Simulation summary

bare β-Si3N4 (0001) surface, N atom (in C2H6N; bonded to 2 C, and to Si of the surface) of reacted Ti(NMe2)4 (split into C6H18N3Ti (on N and Si) and C2H6N (on Si)), adsorbate coverage of 0.67 per nm² by PBEsol ΔSCF on r²SCAN+rVV10 geometries (remark: not checked against measurements; the surface is metastable, as it has a lower form; other products may be lower) => ΔBE(N 1s) vs. N bonded to 2 C and Ti in Ti(NMe2)4(g) 0.99 eV
bare MgO(100), N atom (bonded to 2 C and Si, and to Mg of the surface; one of 2 alike) of intact adsorbed SiH2(NEt2)2, coverage 0.57 per nm² by PBEsol ΔSCF on r²SCAN+rVV10 geometries (remark: not checked against measurements) => N 1s CLS vs. N bonded to 2 C and Si in gaseous SiH2[N(C2H5)2]2 -0.86 eV
bare (111)-oriented rhodium surface, N atom (bonded to 3 C and Al) of intact adsorbed AlH3(NMe3), adsorbate coverage of 1.01 per nm² by PBEsol ΔSCF on r²SCAN+rVV10 geometries (remark: not checked against measurements; partly dissociated, with a bond stretched by over 18%; the hole is probably overscreened in this small cell) => core-level N 1s binding-energy shift (relative to N bonded to 3 C and Al in gaseous AlH3(NMe3), after adding the adsorbate-free surface's work function) 0.79 eV
(OH + H)/Si0.5Ge0.5(100) (Si–OH and Ge–H on each dimer, alternate sides of the row), N atom (in C8H26N4Sn; bonded to H, 2 C and Sn; donating an H bond to O; N-C 1.46 Å, N-Sn 2.30 Å) of reacted Sn(NMe2)4 (turned into C8H26N4Sn (with H2 from the slab, on Ge)), adsorbate coverage of 0.82 per nm² by HSE06 ΔSCF on r²SCAN+rVV10 geometries (remark: not checked against measurements; one random arrangement of the alloy; other products may be lower) => shift in N 1s binding energy from that of N bonded to 2 C and Sn in tetrakis(dimethylamido)tin(IV) vapour 0.45 eV